| Crystal | Symmetry | Method | Remark | Result |
|---|---|---|---|---|
| tetragonal Ti4MoGa3 | I4/mmm, tetragonal | r2SCAN meta-GGA | - | plasma frequency 2.34 eV; rms Fermi velocity 2.38 ×10⁵ m/s; resistivity times mean free path 22.5 ×10⁻¹⁶ Ω m²; lowest plasma frequency 2.21 eV; highest plasma frequency 2.40 eV; resistivity times mean free path along best axis 21.2 ×10⁻¹⁶ Ω m² |
| orthorhombic SrRh2Zn3 | Cmcm, orthorhombic | r2SCAN meta-GGA | - | electrons per atom (filled shells, Rh 4d) 8.9; band centre from the Fermi level (filled shells, Rh 4d) -1.98 eV; electrons per atom (filled shells, Zn 3d) 10; band centre from the Fermi level (filled shells, Zn 3d) -7.09 eV |
| orthorhombic Pr4SiBr6 | Pbam, orthorhombic | HSE06 hybrid DFT | 4f levels left out | computed band gap 0.00 eV |
| monoclinic KPuCl5 | C2/c, monoclinic | r²SCAN+rVV10 | - | magnetisation 0.22 T |